Calculations on the Ge_In defect in blue gold (AuIn2) (1/16 substitution) with DFT (PBEsol) yield a D(E) averaged from about 0.4 eV below to about 0.4 eV above EF of 0.329 states/eV per atom.

Calculations on a neutral Ga vacancy (site 1 of 8) in Ga8Se3S5 (P1) (32-atom cell) with mTASK (remark: doubtful) yield a total magnetization of the cell of 1 Bohr magnetons.

Calculations on the (11-20) surface of Zr2Ti2C3N (R-3m) (7.9 Å film) with DFT (LDA) yield an electron work function of 3.50 eV.

With DFT (PBEsol), we obtain for tetragonal MoMn2Ga (P4/mmm) a D(E) averaged from about 0.4 eV below to about 0.4 eV above EF of 1.010 states/eV per atom, a spin polarization near EF of -28.65 % and a largest local magnetic moment (spin contribution) of 0.398 Bohr magnetons.